Simulation summary

[r2SCAN+rVV10] H-adsorbed Cu(110) (θ = 22.3 H/nm², initially adsorbate-free surface), lateral cell area of 0.72 nm² (remark: from a provisional projection): average back-bond ICOHP to Cu before surface modification (bonds that stay intact, surface Cu that receives 2 added H) = -0.84 eV, back-bond strength as mean ICOHP after modification, intact Cu–Cu bonds of surface Cu bonded to 2 added H = -0.70 eV